Relaxed structures from a DFT study of Be on Si's site next to Sc on Si's site in SiC (P63mc); 4H polytype, on the Si site with 4 C at 1.88 to 1.89 Å

They can include metastable forms, forms that only their symmetry keeps from distorting, and reference structures, such as a clean host or a free molecule. Many lattices were held, and may come from another functional. Learned potentials proposed many of the starting structures, and made any amorphous part.

A supercell with the defect (1 Be, 80 C, 1 Sc and 78 Si atoms, charge -1), relaxed in r2SCAN:
160
Lattice="-6.1558 10.6622 0 7.6948 -2.6655 -10.0772 -12.3116 -5.3311 0" pbc="T T T"
Si -6.158 -5.315 -10.076
Si -4.623 -2.667 -10.076
Si -6.187 -0.039 -10.071
Si -3.114 -0.007 -10.076
Si -0.024 0.092 -10.063
Si -4.611 2.558 -10.069
Si 4.608 2.656 -10.074
Be -1.41 2.793 -9.948
C -6.159 -5.324 -8.186
C -3.077 -5.327 -8.189
C -7.694 -2.667 -8.182
C -4.618 -2.663 -8.186
C -1.538 -2.658 -8.188
C 1.534 -2.652 -8.191
C 4.617 -2.659 -8.192
C -9.226 0.003 -8.187
C -6.158 -0.008 -8.181
C -3.084 0.005 -8.188
C -0.009 0.028 -8.186
C 3.07 0.007 -8.191
C -10.767 2.671 -8.193
C -7.685 2.665 -8.196
C -4.61 2.656 -8.19
C 1.544 2.676 -8.183
C -6.152 5.333 -8.194
C 0.01 5.339 -8.185
C -1.521 2.68 -8.147
C -3.07 5.328 -8.078
Si -4.618 -6.218 -7.566
Si -6.155 -3.551 -7.551
Si 0.004 -3.552 -7.564
Si -3.077 -3.547 -7.559
Si -7.698 -0.891 -7.551
Si -1.54 -0.876 -7.561
Si 1.528 -0.878 -7.562
Si 4.609 -0.889 -7.565
Si -9.23 1.779 -7.565
Si -6.148 1.775 -7.558
Si -3.041 1.8 -7.568
Si 3.07 1.783 -7.558
Si -7.685 4.444 -7.571
Si -4.601 4.447 -7.555
Si 1.538 4.449 -7.556
Si -3.08 7.095 -7.566
Si -0.002 7.107 -7.567
Si -4.615 -0.891 -7.547
Si -0.017 1.812 -7.55
Si -1.535 4.432 -7.543
C -7.704 -6.223 -5.673
C -9.235 -3.555 -5.663
C -6.152 -3.558 -5.651
C -3.077 -3.551 -5.663
C -10.77 -0.886 -5.657
C -7.695 -0.892 -5.658
C -1.539 -0.884 -5.665
C 1.532 -0.884 -5.664
C -12.317 1.777 -5.67
C -9.233 1.777 -5.669
C -6.156 1.772 -5.666
C -3.082 1.777 -5.66
C -10.771 4.441 -5.676
C -7.685 4.437 -5.684
C -4.627 4.431 -5.654
C -6.154 7.106 -5.67
C -3.085 7.12 -5.66
C -4.617 -0.902 -5.641
C 0.007 1.778 -5.646
C -1.528 4.446 -5.635
Si -6.164 -5.346 -5.059
Si -10.779 2.661 -5.056
Si -9.217 5.325 -5.072
Si -3.079 5.331 -5.051
Si -10.774 -2.664 -5.034
Si -7.698 -2.671 -5.039
Si -4.612 -2.683 -5.004
Si -1.53 -2.665 -5.043
Si -12.312 0.001 -5.034
Si -9.233 -0.001 -5.038
Si -6.156 0 -5.036
Si -3.076 0.007 -5.039
Si -0.001 0.007 -5.034
Si 3.074 -0.001 -5.042
Si -7.692 2.666 -5.049
Si -4.617 2.662 -5.036
Si -1.537 2.669 -5.037
Si -6.152 5.328 -5.039
Si -4.617 7.999 -5.04
Si -1.548 7.991 -5.047
C -9.232 -5.336 -3.151
C -7.701 -2.675 -3.16
C -6.156 0.004 -3.157
C -3.079 0.007 -3.158
C -13.862 2.649 -3.158
C -10.784 2.656 -3.172
C -7.695 2.665 -3.161
C -12.326 5.296 -3.182
C -9.192 5.308 -3.208
C -6.154 5.332 -3.155
C -3.084 5.326 -3.154
C -7.681 7.992 -3.167
C -4.618 7.995 -3.152
C -10.773 -2.664 -3.146
C -4.611 -2.705 -3.061
C -12.31 0 -3.144
C -9.232 -0.001 -3.148
C 0 0 -3.143
C -4.624 2.663 -3.146
C -1.543 2.666 -3.145
Si -9.248 3.553 -2.557
Si -10.748 6.087 -2.557
Si -7.684 -4.451 -2.53
Si -10.769 -4.442 -2.518
Si -12.315 -1.777 -2.517
Si -9.235 -1.78 -2.514
Si -6.189 -1.764 -2.504
Si -3.027 -1.76 -2.509
Si -13.859 0.875 -2.521
Si -10.773 0.885 -2.52
Si -7.698 0.899 -2.517
Si -4.618 0.888 -2.517
Si -1.538 0.894 -2.51
Si -15.391 3.546 -2.522
Si -12.329 3.523 -2.532
Si -6.16 3.563 -2.52
Si -3.084 3.553 -2.519
Si -7.687 6.22 -2.49
Si -4.617 6.217 -2.516
Si -6.15 8.883 -2.513
C -6.296 -1.676 -0.672
C -9.332 3.559 -0.69
C -10.642 5.675 -0.723
C -9.052 8.995 -0.678
C -10.751 -4.433 -0.624
C -12.316 -1.77 -0.622
C -9.255 -1.774 -0.62
C -13.862 0.864 -0.623
C -10.78 0.881 -0.623
C -4.619 0.899 -0.625
C -1.519 0.925 -0.618
C -7.731 0.961 -0.624
C -12.365 3.471 -0.635
C -15.381 3.553 -0.626
C -6.166 3.582 -0.625
C -3.089 3.554 -0.622
C -13.805 6.216 -0.633
C -4.602 6.224 -0.62
C -7.661 6.251 -0.631
C -6.109 8.902 -0.622
Sc -10.705 7.807 -0.152
Si -12.299 -5.321 -0.004
Si -10.78 -2.658 0
Si -7.699 -2.647 -0.004
Si -9.237 0.011 0.001
Si -6.17 0.027 -0.001
Si -3.058 0.019 -0.004
Si -16.915 2.669 -0.001
Si -4.632 2.674 -0.003
Si -15.369 5.33 -0.005
Si -6.173 5.369 -0.003
Si -7.648 8 -0.007
